compound; space group; system; theory; remark; surface energy [J/m²]; lab value
rocksalt zirconium monocarbide(001) slab; Fm-3m, No. 225; film thickness 11.8 Å; PET-MAD-S 1.6 (machine-learned potential); -; 1.82; ZrC (Fm-3m): mean surface energy = 0.9 J/m²
tetra-auricupride (AuCu); -; (110) slab, film thickness 4.0 Å; GGA-PBEsol; -; 1.39; -
BaSeO3 (barium selenite); P2_1/m, No. 11; (010) slab, film thickness 11.3 Å; GGA-PBE; doubtful: it includes the strain energy of another functional's geometry; 0.44; -
face-centered cubic gold(111) slab; -; film thickness 14.1 Å; GGA-PBE; doubtful: it includes the strain energy of another functional's geometry; 0.62; Au (Fm-3m): mean surface energy = 1.41 J/m² (at melting point, in vacuum, zero creep)
PtPdNi2; Pmmm; (110) surface, 8.7 Å film; GGA-PBE; -; 1.60; -
CoNiAl2(100) slab; I4/mmm, No. 139; film thickness 8.1 Å; EAM (force field); -; 2.37; -
RuCoSi2(110) slab; P4/mmm, No. 123; film thickness 4.1 Å; PET-OMat-S (machine-learned potential); -; 1.36; -
L12 PtNi3(111) slab; -; film thickness 10.6 Å; MEAM (force field); -; 1.61; -
alpha-titanium(0001) slab; -; film thickness 20.9 Å; LDA (VWN); doubtful: it includes the strain energy of another functional's geometry; 2.17; Ti (P63/mmc): mean surface energy = 1.7 J/m²
BaAg2TiSe4; I222; (010) surface, 3.7 Å film; GGA-PBEsol; -; 0.26; -
MoRu3; P63/mmc; (0001) surface, 12.9 Å film; r²SCAN; -; 2.54; -
ordered Mg0.8Cd0.2S(100) slab; I-4m2, No. 119; film thickness 4.0 Å; PET-OMAD-S+D3(BJ) (machine-learned potential); -; 0.71; -
NiCu2(001) slab; Immm, No. 71; film thickness 11.2 Å; EAM (force field); -; 2.49; -
Ag3SnP7(010) slab; P2_1/m, No. 11; film thickness 5.5 Å; r2SCAN+D3(BJ); doubtful: it includes the strain energy of another functional's geometry; 0.97; -
ordered Sc0.5Al0.5N(110) slab; P4/mmm, No. 123; film thickness 4.3 Å; DFT-LDA; doubtful: it includes the strain energy of another functional's geometry; 1.42; -
LiZn3(0001) slab; P6_3/mmc, No. 194; film thickness 6.6 Å; GGA-PBEsol; doubtful: it includes the strain energy of another functional's geometry; 1.01; -
VMoCo2Si2(100) slab; Pmn2_1, No. 31; film thickness 5.3 Å; GGA-PBEsol; -; 3.25; -
orthorhombic SRO(001) slab; -; film thickness 11.2 Å; r²SCAN; doubtful: it includes the strain energy of another functional's geometry; 1.34; -
ordered NbAs0.5P0.5(010) slab; Imm2, No. 44; film thickness 5.1 Å; r²SCAN; doubtful: it includes the strain energy of another functional's geometry; 2.67; -
NbNi3; Pmmn; (100) surface, 8.4 Å film; r2SCAN+rVV10; doubtful: it includes the strain energy of another functional's geometry; 2.70; -
SrSc2HfGe2; I4mm; (100) surface, 8.5 Å film; DFT-LDA; doubtful: it includes the strain energy of another functional's geometry; 1.00; -
rocksalt strontia(110) slab; -; film thickness 9.0 Å; r²SCAN; doubtful: it includes the strain energy of another functional's geometry; 1.37; -
TiCuAl4(100) slab; P4/nmm, No. 129; film thickness 4.0 Å; DFT-LDA; doubtful: it includes the strain energy of another functional's geometry; 1.20; -
vacancy-ordered double perovskite cesium hexaiodoplatinate(111) slab; -; film thickness 13.0 Å; r²SCAN; -; 0.08; -